Simulation summary

Ir₁ on 3% biaxially strained (tensile) monolayer WSe$_{2}$
functional: r²SCAN+rVV10
nearest-neighbor Se distance at the lowest-energy site: 2.36 Å
adatom height at the lowest-energy site, relative to the outermost atom of the clean surface: 1.08 Å
atoms-in-molecules (AIM) charge at the lowest-energy site: -0.11 e
magnitude of the adatom's Hirshfeld magnetic moment (spin only) at the lowest-energy site: 0.65 μ_B

an As dangling bond (backed by three Ga) near the interface of HfO2 on GaAs(110), 1.2 Å into the GaAs from interface 2, the lower (110) face of GaAs against HfO2, total charge 0, reaction: As• + NH3 → As-NH2 + H
functional: RPBE
remark: one path at one site in one model; the released atom ends up bonded, not free; not checked against measurements
energy of the final state relative to the initial state: 1.72 eV